First-principles data

crystal  symmetry  case  method  remark  result
Cu2HgGeSe2S2  C2, No. 5  -  the study of doping limits (r2SCAN, against HSE06's band edges)  -  CBM energy minus n-type Fermi-level pinning energy 0.12 eV; p-type dopability limit above the valence band edge 0.02 eV
ZnMoO4 (zinc molybdate)  P2/c, No. 13  substitutional Cu on the Zn site  the study of a defect in HSE06 (with r2SCAN's lattice and size correction)  -  donor level below the CBM (HSE06) 2.99 eV; acceptor transition level of the defect above the valence band maximum (HSE06) 2.95 eV; HSE06 depth of the defect's deepest level from the nearer band edge 0.78 eV
V4Pt2CN  P-3m1, No. 164  -  r2SCAN  the magnetic order is undecided  net magnetic moment μ 0.00 Bohr magnetons per atom
ScNi2Ga  Fm-3m, No. 225  (110) surface  r2SCAN  on (110), N next to Sc, H to Ni and Sc  NH3 dissociation barrier relative to the adsorbed molecule at the r2SCAN level 0.95 eV; energy of dissociatively adsorbed NH3 with adjacent fragments, using the r²SCAN functional -2.05 eV; r2SCAN transition-state energy for NH3 dissociation -0.147 eV
Mg4Sb2Te  I-42d, No. 122  (001) surface  r2SCAN+rVV10  -  γ_surf 0.55 J m⁻²
ZnBeSi2N4  P2_1, No. 4  -  HSE06  -  ΔEf -1.05 eV atom⁻¹
MgGa2SnN4  Pmn2_1, No. 31  (110) surface  r2SCAN+rVV10  -  ionization potential (IP) 5.46 eV
TaWB  Cm, No. 8  (010) surface  r2SCAN  -  r2SCAN E_ads(H2O, molecular) -0.84 eV